First-principles data

m-hafnium(IV) oxide, N at the O position adjacent to N at the O position (N_O–N_O), O sites with 4 Hf ligands, mean bond length 2.20 Å, and 4 Hf ligands, mean bond length 2.20 Å, net spin moment 1 μB when the charge is -1 and 0 μB when it is -2, metastable geometry at charge -2; HISS (remark: one charge is never the lowest (negative U); the pair isn't bound at some charges; the host also self-traps holes; such values missed their lab check); vertical emission energy for radiative capture of a hole by the defect in charge state -2 1.42 eV; vertical photoionisation energy for hole release from charge state -1 3.81 eV
diamond cubic Si [Fd-3m], Ge on Si's site next to interstitial C, net spin 1 μB at charge +1 and 0 μB at charge 0; HSE06 (remark: such energies were too low in their lab check); vertical transition energy for radiative electron capture, initial charge state +1 0.71 eV; E_opt (vertical), electron photoionization to the conduction band from charge 0 0.92 eV; vertical emission energy for radiative capture of a hole by the defect in charge state 0 0.22 eV; vertical photoionisation energy for hole release from charge state +1 0.43 eV
baddeleyite (zirconium(IV) oxide), As at the O position (As_O), 3-coordinate O site, mean O–Zr bond length 2.09 Å, spin-only moments 0 μB (charge +7) and 1 μB (charge +6); HISS (remark: it has rearranged away from the named sites; one charge is never the lowest (negative U); an unsure charge correction; such values missed their lab check); vertical transition energy for radiative electron capture, initial charge state +7 0.89 eV; E_opt (vertical), electron photoionization to the conduction band from charge +6 5.59 eV
InGaZnO4 (indium gallium zinc oxide) [P2/m], Zn-on-Ga antisite defect adjacent to a Ga-on-Zn antisite defect (Zn_Ga–Ga_Zn), no cation disorder, net spin moment 1 μB in charge state +1 and 0 μB in charge state 0, charge state +1 being a metastable configuration; HISS (remark: such values missed their lab check); vertical transition energy for radiative electron capture, initial charge state +1 1.99 eV; vertical photoionisation energy for hole release from charge state +1 2.05 eV